Q: What does DFT-r2SCAN give for NaBaP (F-43m, no. 216)?
A: The absorption edge at α = 10 μm⁻¹ is 2.272 eV, the R at 589 nm is 27.55 %, the index of refraction at 589 nm is 3.185, the k at 589 nm is 0.266, the index of refraction at 193 nm is 1.404 and the k at 193 nm is 1.421.

Q: What does DFT-r2SCAN give for CaNi2As2 (P4/nmm, no. 129) (biaxially strained by -1.5% in the (001) plane) (remark: doubtful: the k-mesh, or the interpolation on it, may be too coarse)?
A: The DOS near EF (about ±0.2 eV) is 0.572 states/eV per atom.

Task: estimate the DFT-r2SCAN result for MoRh4Cu (I422).
Answer: R at 589 nm 62.04 % and k at 193 nm 2.388

Task: estimate the optPBE-vdW result for Mn2Al (I4/mmm, no. 139).
Answer: average volume per atom 11.6 A^3/atom